Q: What does isotropic Eliashberg theory in PBEsol give for Sr<sub>3</sub>Al<sub>2</sub>Si<sub>4</sub> in P-3m1?
A: The superconducting temperature by isotropic Eliashberg theory is 3.1 K.

Q: What does hybrid DFT (HSE06) give for Cd<sub>5</sub>Te<sub>4</sub>I<sub>2</sub> in Cm?
A: The calculated least direct gap is 1.95 eV.